## IrAu$_8$ (I4/mmm, #139)
r2SCAN results
ε$_1$ at 633 nm: -13
imaginary permittivity ε″ at 633 nm: 16

## ZnPt$_2$O$_6$ (P-31m, #162)
r2SCAN results
ε$_1$ at 633 nm: 4.5
imaginary permittivity ε″ at 633 nm: 2.4

## SrIr$_3$Zn$_2$ (P6/mmm, #191)
r2SCAN results
ε$_1$ at 633 nm: -9.4
imaginary permittivity ε″ at 633 nm: 27

## Y$_2$Ru$_3$Ga (R-3m, #166)
r2SCAN results
ε$_1$ at 633 nm: -7.5
imaginary permittivity ε″ at 633 nm: 22

## ScNb$_6$Sn$_6$ (P6/mmm, #191)
r2SCAN results
ε$_1$ at 633 nm: 1.4
imaginary permittivity ε″ at 633 nm: 19

## LaNi$_4$P$_3$ (P4/mmm, #123)
r2SCAN results
ε$_1$ at 633 nm: -5.2
imaginary permittivity ε″ at 633 nm: 12

## BaNi$_2$Sb$_2$ (P2$_1$/m, #11)
r2SCAN results
ε$_1$ at 633 nm: -1.3
imaginary permittivity ε″ at 633 nm: 8.1

## La$_6$As$_2$P$_3$Se (C2/m, #12)
r2SCAN+rVV10 results
ε$_1$ at 633 nm: 8.7
imaginary permittivity ε″ at 633 nm: 7.0

## LaAgIn2 (Cmcm)
r2SCAN results
ε$_1$ at 633 nm: -4.4
imaginary permittivity ε″ at 633 nm: 26

## Zr$_2$FeCo$_3$ (R-3m, #166)
r2SCAN results
ε$_1$ at 633 nm: 1.4
imaginary permittivity ε″ at 633 nm: 28

## La$_2$RhSe (Cmcm, #63)
r2SCAN+rVV10 results
ε$_1$ at 633 nm: 6.4
imaginary permittivity ε″ at 633 nm: 13

## TaCo2Ru (P4/mmm)
r2SCAN results
ε$_1$ at 633 nm: 6.9
imaginary permittivity ε″ at 633 nm: 35

## Fe6IrPt (P4/mmm)
r2SCAN results
ε$_1$ at 633 nm: -4.4
imaginary permittivity ε″ at 633 nm: 21

## Pt3Cu4 (R-3)
r2SCAN results
ε$_1$ at 633 nm: -12
imaginary permittivity ε″ at 633 nm: 21

## RuZn$_2$ (I4$_1$/amd, #141)
r2SCAN results
ε$_1$ at 633 nm: 4.9
imaginary permittivity ε″ at 633 nm: 16

## La$_6$IrPt$_2$Br$_3$ (C2/m, #12)
r2SCAN+rVV10 results
ε$_1$ at 633 nm: 0.55
imaginary permittivity ε″ at 633 nm: 6.5